First-principles data

Al1 Sc1 in Pm-3m, #221, 0.2 at% Sc above stoichiometry by PBEsol + dilute-defect thermodynamics (remark: the same calculation in r2SCAN missed its lab check on diffusion in compounds; a lower path may exist) => Arrhenius activation energy of diffusion by Sc interstitials at 300 °C, including defect formation and migration 4.46 eV